Computed values

Compound	Symmetry	Functional	Remark	Bulk modulus [GPa]
NaAgSe	P63/mmc, No. 194	DFT-PBEsol	-	36
Cu2AgNi3O6	C2/m, No. 12	DFT-r2SCAN	doubtful: the cell is unstable against strain in DFT	177
Pb5SSe2Te2	R3m, No. 160	MACE-MPA-0 (machine-learned potential)	-	42
Bi2TaNbO8	P2, No. 3	MACE-MPA-0 (machine-learned potential)	-	94
MoPt	P4/mmm, No. 123	DFT-PBEsol	-	304
Ba2AlBiO6	Fm-3m, No. 225	DFT-PBEsol	-	141
Ge5STe4	R-3m, No. 166	DFT-PBEsol	-	59
Ca6PtAg	Amm2, No. 38	DFT-HSE06	-	24
MgCu2Ga	P4/mmm, No. 123	DFT-PBEsol	-	98
MgZnSi2As4	Pc, No. 7	PET-MAD-S 1.6 (machine-learned potential)	-	64
VRuNi	P-6m2, No. 187	PET-OMat-S (machine-learned potential)	-	228
YLaAl2Si2	P-3m1, No. 164	PET-OMAD-S (machine-learned potential)	-	79
Ag2SiTe3	Cmc21	PET-OMat-S (machine-learned potential)	-	38
HgZn5Te6	P3m1	DFT-PBEsol	-	48
TiMnIrSn	F-43m, No. 216	DFT-PBEsol	-	220
LiVCoAl	F-43m, No. 216	DFT-PBEsol	-	151
Pb3Sn2ZnTe6	C2/m, No. 12	DFT-PBEsol	doubtful: differences from other cells or methods may come from unequal k-meshes, smearings or other settings	45
Cu2ZnGeS3Te	Cm	SevenNet-l3i5+D3(BJ) (machine-learned potential)	-	70
CaMg2Sb2O8	P-3	DFT-PBEsol	-	72
Sr3SSe2	Immm, No. 71	DFT-PBEsol	-	48
InGaAl3P5	Imm2, No. 44	GFN1-xTB (tight binding)	-	71
Mo2IrNiCu2Al2	P-4m2, No. 115	DFT-PBEsol	-	212
SrCaRh2Ge2	P4mm, No. 99	PET-OMat-S (machine-learned potential)	-	47
NbTa2C2	R-3m, No. 166	DFT-HSE06	-	290